Compound  System  Functional  Remark  Quadrupolar coupling C_Q(²H) [MHz]  Asymmetry ηQ of the quadrupole coupling tensor
amorphous In-Ga mixed oxide with a molar In-to-Ga ratio of 3:1  H atom (neighbours Ga at 1.56 Å (which has 3 O), In at 2.36 Å (5 O), In at 2.39 Å (5 O); nearest O at 2.52 and 2.57 Å) at an O vacancy holding two H (charge +2; as one H on metal and a hydroxyl; the missing O was bonded to 2 In and 2 Ga; nearest metals Ga at 1.8 Å, In at 2.4 Å, Ga at 2.4 Å, In at 2.4 Å and Ga at 3.4 Å)  r2SCAN  such values missed their lab check, which had only other elements; a learned potential made the glass  0.079  0.18